crystal, symmetry, functional, electron effective mass m* [mₑ]
Rb3BaMg2F9 (rubidium barium magnesium fluoride), P-3m1, DFT (r2SCAN), 0.61